formula; symmetry; theory; remark; result
Li₂OsNbO₆; R3, no. 146; DFT-HSE06; -; energy of formation -1.99 eV per atom
Er2CoPa4O14; C2/m; r2SCAN+U; 4f moments left out; "largest atomic moment 2.72 μB; magnetisation 0.00 T; lead of parallel spins over the best other order -1.1 meV per magnetic atom"
Co₂GeSiS₆; P4₂cm, no. 101; DFT-r2SCAN; -; "density 3.23 g/cm³; cohesive energy 4.10 eV/atom"
Pb2MgF6; R3; r2SCAN+rVV10; -; net moment 0.00 μB per atom